First-principles data

compound & case & theory & remark & result \\
\hline
gas-phase silyl group transfer between TaF$_5$ and Si$_2$Cl$_6$ producing Ta(SiCl$_3$)F$_4$ and SiCl$_3$F & - & PBE0-D3(BJ)//ωB97X-D3(BJ) & not checked against measurements & activation enthalpy at 298 K (from separated reactants, singlet path) 123.2 kJ/mol \\
bare, unpassivated amorphous InGaZnO$_4$ & C atom (bonded to 3 H and N; C-N 1.47 Å) of intact adsorbed (3-dimethylaminopropyl)dimethylindium, coverage 0.86 per nm² & HSE06 ΔSCF on r2SCAN+rVV10 geometries & its lab check passed, but had no case like this; one small patch, and a learned potential made the glass; partly dissociated, with a bond stretched by over 18%; at best metastable, as a reacted form is lower & core-level C 1s binding energy (from the vacuum level of the adsorbate-free surface, calibrated to one measured line) 292.97 eV \\
pre-reactive complex in the gas-phase reaction of Si(CH$_3$)$_3$(OCH$_3$) with SiF(OSiH$_3$)$_3$ to give SiF(CH$_3$)$_3$ and Si(OCH$_3$)(OSiH$_3$)$_3$ & singlet; second reactant: a molecular model of a fluoride; surface modeled: silica & ωB97X-D3(BJ) & - & Si-O distance (bond that the reaction breaks) 1.67 Å; Si-O Mayer bond order (bond that the reaction breaks) 1.02; Si-F distance (bond that the reaction breaks) 1.59 Å; Si-F Mayer bond order (bond that the reaction breaks) 1.13; Si-F distance (bond that the reaction forms) 3.47 Å; Si-F Mayer bond order (bond that the reaction forms) 0.00 \\
gas-phase reaction Si(NEtMe)(OMe)3 → SiH(OMe)3 + MeN=CHMe & - & transition-state theory on PBE0-D3(BJ) & not checked against measurements & log10 of the high-pressure rate constant in s⁻¹ (200 °C) -20.2; log10 of the high-pressure rate constant in s⁻¹ (300 °C) -14.4; log10 of the high-pressure rate constant in s⁻¹ (400 °C) -10.2 \\